compound  case  method  remark  absolute IR intensity A per cell (E-field perpendicular to the surface) [km/mol]
alpha-quartz SiO2(10-10) carrying 7.6 vicinal silanols per square nanometre  band of the Si-O stretch of OH bonded to Si (the lower in wavenumber of 2 such; 3 modes per cell) at the reacting site before the step O-H* + HfCl4 → O-HfCl3* + HCl, 1.3 nm² supercell  r2SCAN+rVV10  not checked against measurements  28